First-principles data

VCl3, sheet by DFT-PBE → mean distance to the nearest neighbour 2.383 Å, height between the outermost atoms 2.721 Å, lattice constant a 6.218 Å, mean distance from the V site to its 6 nearest neighbours 2.383 Å